{"compound": "TiWO5", "space_group": "Amm2", "system": "+2.4% biaxial strain in the (001) plane", "method": "vdW-DF-C09", "volume per atom [Å³ per atom]": 13}